Simulation summary

At the DFT-PBEsol level, Si3GeO8 (Immm) shows an E_f of -2.5 eV per atom.

At the DFT-PBE level, intermetallic Mo2PtCu (P4mm) (remark: doubtful: it includes the strain energy of another functional's geometry) shows an E_f of 0.0 eV per atom.

At the DFT-PBE level, intermetallic MoTaW2 (P4mm) shows an E_f of -0.1 eV per atom.

According to DFT-r2SCAN, intermetallic ScCu2 (I4/mmm) (remark: doubtful: it includes the strain energy of another functional's geometry) has an E_f of -0.2 eV per atom.

According to DFT-PBEsol, the tantalum tungsten molybdenum nitride TaWMoN3 (P3m1) has an E_f of -0.7 eV per atom.

At the DFT-PBEsol level, the cadmium tin sulfide CdSnS2 (P-6m2) shows an E_f of -0.4 eV per atom.

When AgI (P63mc) is measured, the formation enthalpy is -61.8 kJ/mol (iodargyrite, 298 K). According to revTPSS, β-AgI (P63mc) (remark: doubtful: it includes the strain energy of another functional's geometry) has an E_f of -0.2 eV per atom.

At the DFT-PBE level, HfTi3N2 (Amm2) shows an E_f of -1.3 eV per atom.

At the DFT-r2SCAN level, the lead zinc selenide PbZnSe2 (P-4m2) shows an E_f of -0.6 eV per atom.

According to WC, the lead mercury telluride Pb2HgTe3 (P-3m1) has an E_f of -0.3 eV per atom.

According to DFT-PBEsol, Rb4BrF3 (Pm-3m) has an E_f of -2.3 eV per atom.

At the DFT-r2SCAN level, Rb3VO8 (I-42m) shows an E_f of -1.4 eV per atom.